DFT results

RhAsS (#198); DFT-PBEsol; median ħω of optical transitions 3.154 eV
fluorite calcium fluoride; DFT-PBEsol; median ħω of optical transitions 12.17 eV
MgGa2SnN4 (#25); SCAN; median ħω of optical transitions 6.751 eV